Computed values

We ran PBEsol on Pt2AuCu3 (P4/mmm) and found that its volume is 13.5 A^3/atom. We ran HSE06 on Al7P3As4 (R3m) and found that its electron effective mass is 0.32 m₀. When MgHgGe2As3P (P1) is calculated with PBEsol, the calculated energy band gap is 0.20 eV. When Ru3PtCu2Al6 (I4mm) is calculated with PBEsol, the electronic DOS in a window of about ±0.4 eV centered on the Fermi energy is 0.319 states/eV per atom and the ω_max(Γ) of the simulation cell is 402.0 cm^-1. When Cs2SiH6 (Fm-3m) is calculated with r2SCAN+D3(BJ), the calculated minimum direct band gap is 3.198 eV. We ran HSE06 on SrMgCuSi2 (I-4m2) and found that its formation enthalpy is -0.32 eV/atom. We ran LDA on Ca4AsS2Cl (I4/mmm) and found that its bulk elastic modulus is 56 GPa. We ran LDA on AlGaPSb (Cc) and found that its volume is 23.6 A^3/atom.